Computed values

Calculations on gaseous Cr(C6H6)(CO)3 (name: (benzene)tricarbonylchromium) with ωB97M-V//ωB97X-D3(BJ) (remark: the ion is at best metastable) yield a contribution of carbon 2p atomic orbitals to the molecular orbital holding the excess electron in the relaxed anion of 75 %, a contribution of chromium 3d atomic orbitals to the molecular orbital holding the excess electron in the relaxed anion of 16 %, an added-electron orbital character not attributable to occupied free-atom shells (geometry-optimized anion) of 5 % and a r_rms of the extra electron's orbital in the relaxed anion of 2.0 Å.